Computed values

crystal, case, functional, remark, in-plane surface stress τ in the direction of the 10.37 Å cell vector (positive in tension) [N/m], surface stress perpendicular to the 10.37 Å cell edge (tensile positive) [N/m], magnitude of the shear component of the surface stress along the 10.37 Å axis [N/m]
"m-HfO2 (100) slab in vacuum (P21/c, 6 cation layers)", adsorbate-free (2 × 1) surface unit cell, r²SCAN+rVV10, not checked against measurements, 0.73, -0.35, 0.01